First-principles data

Crystal; Space group; System; Method; Remark; Result; experiment
CoIrPt2Cu2; C2/m; 1 + 1 superlattice; BEEF-vdW; doubtful: it includes the strain energy of another functional's geometry; formation energy 0.0 eV per atom; -
monoclinic intermetallic Ni6CuAu; P2/m; 1/1 SL; DFT (r2SCAN); -; "near-Fermi-level density of states (DOS, window half-width ≈ 0.4 eV) 1.014 states/eV per atom; spin polarisation in the vicinity of the Fermi level -67.73 %; maximum atom-resolved spin moment 0.684 Bohr magnetons"; -
tetragonal intermetallic WMoRuRh; P4mm; 1/1 SL; rSCAN; -; near-Fermi-level density of states (DOS, window half-width ≈ 0.4 eV) 0.734 states/eV per atom; -
GaSe (gallium selenide); -; freestanding sheet, bilayer, one layer rotated by 180°, Se directly above Se; PBEsol+D3(BJ); -; E_vac − E_VBM 5.3 eV; -
Ta5VPdAu; Pmm2; 1 + 1 superlattice; PET-OMat-S (machine-learned potential); -; Debye temperature derived from elastic moduli 266.3 K; -
tetragonal MgAg2SnTe4 (magnesium silver tin telluride); P-42m; -; DFT-PBEsol; -; formation energy -0.3 eV per atom; -
Ba2MoWO8; I-4; 1 + 1 superlattice; DFT (LDA); doubtful: it includes the strain energy of another functional's geometry; formation energy -2.9 eV per atom; -
CoPdB2; Pmc21; 1 + 1 superlattice; PBEsol+DMFT; -; "largest screened d-shell local moment in the paramagnetic phase 0.207 Bohr magnetons; largest instantaneous d-electron local moment 1.431 Bohr magnetons; ratio of the quasiparticle effective mass to the band mass 1.319"; -
orthorhombic intermetallic NbNiPd; Pmmn; 2/2 SL; DFT-PBEsol; -; near-Fermi-level density of states (DOS, window half-width ≈ 0.4 eV) 0.695 states/eV per atom; -
rock-salt KBr; Fm-3m; -; GW (G0W0 from HSE06); -; computed band gap 7.4 eV; band gap 7.5 eV
Ba4Cu3Ag3; P21/m; 2 + 2 superlattice; DFT (r2SCAN); -; "density 5.643 g cm⁻³; average distance from each atom to its closest neighbor 3.054 Å; lattice constant a 9.925 Å; lattice constant b 4.662 Å; cell length c 13.58 Å; lattice parameter β (conventional cell) 94.88 deg"; -
trigonal intermetallic ZrScAl; P3m1; 2/2 SL; DFT (r2SCAN); -; near-Fermi-level density of states (DOS, window half-width ≈ 0.4 eV) 0.972 states/eV per atom; -
tetragonal intermetallic AgAuIn4; P4/nbm; 1/1 SL; r²SCAN-L; doubtful; near-Fermi-level density of states (DOS, window half-width ≈ 0.4 eV) 0.353 states/eV per atom; -
orthorhombic LuScMn2Ru2Si2Ge2; C222; 1/1 SL; vdW-DF2; -; "near-Fermi-level density of states (DOS, window half-width ≈ 0.4 eV) 0.482 states/eV per atom; spin polarisation in the vicinity of the Fermi level 1.10 %; maximum atom-resolved spin moment 2.644 Bohr magnetons"; -
Nb4Co6SiGe; P-3m1; 1 + 1 superlattice; MACE-MPA-0 (machine-learned potential); -; volume 13 Å³ per atom; -
rhombohedral AgInSeS; R-3m; 2/2 SL; DFT (r2SCAN); doubtful: the gap is so narrow that the bands may be crossed or inverted; computed band gap 0.1 eV; -